Simulation summary

an optimally tuned hybrid with spin-orbit coupling run on B4 zinc monoxide, at the r2SCAN geometry finished: calculated band-gap energy = 3.22 eV [experiment: band gap 3.44 eV]
an optimally tuned hybrid with spin-orbit coupling run on δ-diyttrium trisulfide, at the r2SCAN geometry finished: calculated band-gap energy = 2.88 eV [experiment: band gap 2.58 eV (monoclinic)]
B3LYP run on monoclinic Ca4LaO(BO3)3 (lanthanum calcium oxoborate) in Cm finished: calculated band-gap energy = 6.27 eV
DFT-HSE06 run on Na7Co2O6 in C2/c, on the r2SCAN structure finished: calculated band-gap energy = 1.00 eV